DFT results

intermetallic TaMo<sub>2</sub>Pt [Ama2, no. 40] / DFT-PBEsol / average volume per atom: 16 Å³/atom